Calculated properties

Formula; System; Theory; Remark; Distance from the Ar atom to its nearest neighbour, Mg (charge +2) [Å]
MgO; Ar_i center; r²SCAN; the guest may have taken a host atom's site; 2.30